Formula & Symmetry & Functional & Result \\
\hline
LuBiSe$_{3}$ & R3m & r2SCAN+rVV10 & electron effective mass m$_{n}$* (density of states) 0.36 m_e; effective density of states in the conduction band at room temperature 5.5e+18 cm⁻³; energy difference between the first and second conduction bands 0.79 eV; valence-band hole effective mass 0.71 m_e; density-of-states mass m$_{d}$* for holes 1.2 m_e; N$_{v}$ at room temperature 3.2e+19 cm⁻³ \\
Yb$_{2}$Ni$_{12}$P$_{7}$ & P$\bar{6}$ & r2SCAN & 5d-projected electron count per Yb site in the occupied bands 2.4; 4f-projected electron count per Yb site in the occupied bands 13.6; mean energy of the filled ytterbium 4f states measured from the Fermi level -0.43 eV; 3d-projected electron count per Ni site in the occupied bands 8.8; mean energy of the filled nickel 3d states measured from the Fermi level -2.49 eV; 3p-projected electron count per P site in the occupied bands 3.8 \\
(NH$_{4}$)$_{3}$P$_{3}$O$_{6}$N$_{3}$H$_{3}$·H$_{2}$O & P2$_{1}$ & r2SCAN+rVV10 & distance between the nearest oxygen and hydrogen atoms 0.98 Å; distance between the nearest nitrogen and hydrogen atoms 1.02 Å; distance between the nearest phosphorus and oxygen atoms 1.50 Å \\
AlP$_{3}$O$_{9}$ & Cc & r2SCAN & bulk-to-shear modulus ratio 1.17; longitudinal wave speed c$_{L}$ 7.51 km/s; shear wave velocity 4.75 km/s; average acoustic velocity 5.22 km/s; Debye temperature (Θ$_{D}$) 685 K; glass limit of κ$_{lat}$ 1.8 W/(m·K) \\
K3Tl3PtO8 & R-3m & r2SCAN & distance between the nearest platinum and oxygen atoms 2.03 Å; distance between the nearest thallium and oxygen atoms 2.29 Å; distance between the nearest potassium and oxygen atoms 2.70 Å \\
YP$_{7}$ & P2$_{1}$/c & r2SCAN + spin-orbit coupling & spin splitting ΔE$_{VB}$ 0.00 meV; valence-band linear Rashba/Dresselhaus spin-splitting coefficient 0.00 eV Å; conduction band spin-splitting energy 0.00 meV; conduction-band spin-splitting coefficient α 0.00 eV Å \\
MnIr$_{3}$ & Pmmm & r2SCAN & formation energy -0.21 eV atom⁻¹ \\
Ba$_{2}$Zn$_{3}$Al & Cm & r2SCAN & Bader volume averaged over Ba sites 30.1 Å³; Bader volume averaged over Zn sites 27.1 Å³; Bader volume averaged over Al sites 23.2 Å³ \\
MgPtZn$_{3}$ & Cmcm & r2SCAN & calculated band gap including spin-orbit coupling 0.00 eV \\
Ba$_{2}$(CN$_{2}$)F$_{2}$ & P$\bar{3}$m1 & r2SCAN shifted to the HSE06 gap & static index of refraction (electronic only) 1.67; electronic dielectric constant 2.79; index of refraction at 589 nm 1.70; long-wavelength Δn 0.262; refractive-index anisotropy at 589 nm 0.286; Abbe number (ν$_{d}$) 40 \\
Ti$_{5}$Ni$_{2}$Ge & I4/mcm & r2SCAN & ρλ product along the least favorable axis 27.9 ×10⁻¹⁶ Ω m² \\
ScV$_{2}$O$_{6}$ & Cm & r2SCAN+U & b-axis hole effective mass 6.1 m_e; hole band mass in a direction inclined at 11° to [100] 43 m_e \\